DFT results

compound  system  functional  remark  result
perovskite cell of 8 SrTiO3 units with co-substitution of 3 Sr by Nd and 3 Ti by Al  one quasi-random cell, stress-free, space group P1, pseudocubic axes a ≤ b ≤ c  PBEsol on r2SCAN+rVV10 geometries  not checked against measurements  a-axis Born effective charge averaged over the O atoms -2.81 e; average Born effective charge of O along the b axis -2.86 e; site-averaged BEC of O along c -2.81 e
perovskite CaTiO3 with 1 Sr for Ca and 1 Hf for Ti in 8 formula units  one quasi-random cell, stress-free, space group P1, pseudocubic axes a ≤ b ≤ c  PBEsol on r2SCAN+rVV10 geometries  not checked against measurements  a-axis Born effective charge averaged over the O atoms -3.06 e; average Born effective charge of O along the b axis -3.00 e; site-averaged BEC of O along c -3.02 e
perovskite SrZrO3 with 1 La for Sr and 1 Na for Sr in 8 formula units  lowest arrangement found, stress-free, space group Pm, pseudocubic axes a ≤ b ≤ c  PBEsol on r2SCAN+rVV10 geometries  not checked against measurements  a-axis Born effective charge averaged over the O atoms -2.82 e; average Born effective charge of O along the b axis -2.79 e; site-averaged BEC of O along c -2.80 e
perovskite cell of 8 SrTiO3 units with co-substitution of 6 Sr by Nd and 6 Ti by Al  one quasi-random cell, stress-free, space group Amm2, pseudocubic axes a ≤ b ≤ c  PBEsol on r2SCAN+rVV10 geometries  not checked against measurements  a-axis Born effective charge averaged over the O atoms -2.54 e; average Born effective charge of O along the b axis -2.53 e; site-averaged BEC of O along c -2.53 e
rutile TiO2 with 1 La for Ti and 1 interstitial Li in 16 formula units  lowest arrangement found, stress-free, space group P1, the ideal rutile cell's axes a ≤ b  PBEsol on r2SCAN+rVV10 geometries  not checked against measurements; the rutile cell is partly reconstructed; the rutile cell can't hold a distortion that may lower it  a-axis Born effective charge averaged over the O atoms -2.82 e; average Born effective charge of O along the b axis -2.87 e; site-averaged BEC of O along c -3.52 e; a-axis Born effective charge averaged over the Li atoms 1.16 e; average Born effective charge of Li along the b axis 1.21 e; site-averaged BEC of Li along c 1.03 e